Computed values

Task: estimate the r²SCAN result for the fcc Rh Σ7(321)[$\bar{1}$11] symmetric tilt GB with P solute (1.23 solute atoms per nm²) (remark: this method missed its lab check).
Answer: most negative segregation energy among the sites, from the most stable site in bulk Rh (negative = attractive) -1.68 eV